{"formula": "[Fe(NH2O)(H2O)5]2+ cation in aqueous media", "case": "octahedral, sextet, ligand bound by 1 O on N; ligand, in any protonation state: hydroxylamine", "xc": "B3LYP-D4/C-PCM with no outer waters", "remark": "a ligand is largely a radical, so the oxidation state is only formal", "highest harmonic vibrational frequency [cm^-1]": 3833}
{"formula": "[Co(C2H6O2)(H2O)4]2+ cation in aqueous media", "case": "octahedral, quartet, ligand bound by 2 alcohol OH, protonated at coordinated alcohol O ×2; ligand, in any protonation state: ethylene glycol", "xc": "B3LYP-D4/C-PCM with no outer waters", "highest harmonic vibrational frequency [cm^-1]": 3827}
{"formula": "aqueous [CrCl3(H2O)3] complex", "case": "spin-3/2 octahedral complex", "xc": "B3LYP-D4/C-PCM with no outer waters", "highest harmonic vibrational frequency [cm^-1]": 3794}
{"formula": "[Co(C6H5O7)(OH)(H2O)2]2− in water", "case": "distorted octahedral, quartet, ligand bound by 1 alcohol OH and 2 carboxyl O, protonated at coordinated alcohol O; ligand, in any protonation state: citrate", "xc": "B3LYP-D4/C-PCM with no outer waters", "highest harmonic vibrational frequency [cm^-1]": 3831}
{"formula": "[Ga(NCS)(H2O)5]2+ cation in aqueous media", "case": "octahedral, singlet, ligand bound by 1 N; ligand, in any protonation state: thiocyanate", "xc": "B3LYP-D4/C-PCM with no outer waters", "highest harmonic vibrational frequency [cm^-1]": 3791}
{"formula": "aqueous [Co(SO3)(H2O)5] complex", "case": "octahedral, quartet, ligand bound by 1 O; ligand, in any protonation state: sulfite", "xc": "B3LYP-D4/C-PCM with no outer waters", "highest harmonic vibrational frequency [cm^-1]": 3828}
{"formula": "aqueous [Co(C2O4)2(H2O)2]²⁻", "case": "octahedral, quartet, ligand bound by 4 carboxyl O; ligand, in any protonation state: oxalate", "xc": "B3LYP-D4/C-PCM with no outer waters", "highest harmonic vibrational frequency [cm^-1]": 3831}
{"formula": "[WO2(C2O4)(OH)(H2O)]⁻ anion in water", "case": "distorted octahedral, singlet, ligand bound by 2 carboxyl O; ligand, in any protonation state: oxalate", "xc": "B3LYP-D4/C-PCM with no outer waters", "highest harmonic vibrational frequency [cm^-1]": 3825}
{"formula": "aqueous [Fe(NH3)4(H2O)2]²⁺", "case": "octahedral, quintet", "xc": "B3LYP-D4/C-PCM with no outer waters", "remark": "a species may have a lower form", "highest harmonic vibrational frequency [cm^-1]": 3837}
{"formula": "[WO2(C2H4NO2)(OH)2]⁻ anion in water", "case": "distorted octahedral, singlet, ligand bound by 1 amine N and 1 carboxyl O; ligand, in any protonation state: glycinate", "xc": "B3LYP-D4/C-PCM with no outer waters", "highest harmonic vibrational frequency [cm^-1]": 3805}
{"formula": "aqueous [Ga(NH3)2(OH)(H2O)3]²⁺", "case": "octahedral, singlet", "xc": "B3LYP-D4/C-PCM with no outer waters", "highest harmonic vibrational frequency [cm^-1]": 3821}
{"formula": "[Mn(OH)2(H2O)4]⁺ in aqueous solution", "case": "octahedral, S = 2", "xc": "B3LYP-D4/C-PCM with no outer waters", "highest harmonic vibrational frequency [cm^-1]": 3822}
{"formula": "aqueous [Al(H2PO2)(H2O)5]²⁺", "case": "octahedral, singlet, ligand bound by 1 O; ligand, in any protonation state: hypophosphite", "xc": "B3LYP-D4/C-PCM with no outer waters", "highest harmonic vibrational frequency [cm^-1]": 3807}
{"formula": "[In(C2H3N3)(OH)(H2O)4]2+ cation in aqueous media", "case": "octahedral, singlet, ligand bound by 1 ring N, protonated at ring N; ligand, in any protonation state: 1,2,4-triazole", "xc": "B3LYP-D4/C-PCM with no outer waters", "highest harmonic vibrational frequency [cm^-1]": 3806}
{"formula": "aqueous [WO2(C2H5O2)(OH)(H2O)] complex", "case": "distorted octahedral, singlet, ligand bound by 1 alcohol O and 1 alcohol OH, protonated at coordinated alcohol O; ligand, in any protonation state: ethylene glycol", "xc": "B3LYP-D4/C-PCM with no outer waters", "highest harmonic vibrational frequency [cm^-1]": 3825}
{"formula": "aqueous [WO(C2O4)(OH)2(H2O)] complex", "case": "distorted octahedral, singlet, ligand bound by 2 carboxyl O; ligand, in any protonation state: oxalate", "xc": "B3LYP-D4/C-PCM with no outer waters", "highest harmonic vibrational frequency [cm^-1]": 3810}
{"formula": "aqueous [Cu(H2PO4)2(H2O)4] complex", "case": "octahedral, doublet, ligand bound by 2 phosphoryl O, protonated at phosphoryl O ×4; ligand, in any protonation state: phosphate", "xc": "B3LYP-D4/C-PCM with no outer waters", "highest harmonic vibrational frequency [cm^-1]": 3840}
{"formula": "[RuOF5]⁻ anion in water", "case": "octahedral, S = 0", "xc": "B3LYP-D4/C-PCM with no outer waters", "remark": "a closed shell was kept, though an open one is lower", "highest harmonic vibrational frequency [cm^-1]": 1047}
{"formula": "[Fe(C6H5O7)(H2O)3]⁻ anion in water", "case": "octahedral, quintet, ligand bound by 1 alcohol OH and 2 carboxyl O, protonated at coordinated alcohol O; ligand, in any protonation state: citrate", "xc": "B3LYP-D4/C-PCM with no outer waters", "highest harmonic vibrational frequency [cm^-1]": 3832}
{"formula": "[Ge(H2SiO4)(OH)4]2− in water", "case": "trigonal bipyramidal, singlet, ligand bound by 1 O, protonated at O ×2; ligand, in any protonation state: silicate", "xc": "B3LYP-D4/C-PCM with no outer waters", "highest harmonic vibrational frequency [cm^-1]": 3824}
{"formula": "C6H8NO6⁻ dissolved in water", "case": "singlet, protonated at amine N and carboxyl O; ligand, in any protonation state: nitrilotriacetate", "xc": "B3LYP-D4/C-PCM with no outer waters", "highest harmonic vibrational frequency [cm^-1]": 3687}
{"formula": "aqueous [Ba(C2H4NO2)(H2O)8]⁺", "case": "distorted tricapped trigonal prismatic, singlet, ligand bound by 1 carboxyl O; ligand, in any protonation state: glycinate", "xc": "B3LYP-D4/C-PCM with no outer waters", "highest harmonic vibrational frequency [cm^-1]": 3849}
{"formula": "[Ni(C5H7O2)(H2O)4]⁺ in aqueous solution", "case": "octahedral, triplet, ligand bound by 2 carbonyl O; ligand, in any protonation state: acetylacetonate", "xc": "B3LYP-D4/C-PCM with no outer waters", "highest harmonic vibrational frequency [cm^-1]": 3829}